Crystal, Symmetry, Case, Theory, Result, experiment
Na2GeO3, Cmc21, "+3% biaxial strain in the (001) plane, other dimensions held", HSE06@PBE, calculated direct band gap 4.948 eV, -
PtFe, R-3m, +4.5% shear strain between [0001] and [1-100], DFT (PBEsol), density of states within about 0.2 eV of the Fermi energy 0.840 states/eV per atom; ⟨v_F⟩ 4.196 10⁵ m/s; spin polarisation in the vicinity of the Fermi level -54.14 %; largest local magnetic moment (spin contribution) 2.935 μB, "unstrained PtFe (CuAuI type, P4/mmm): ordered moment 2.8 μB (for Fe, 300 K, ordered, moment parallel to c, neutron diffraction)"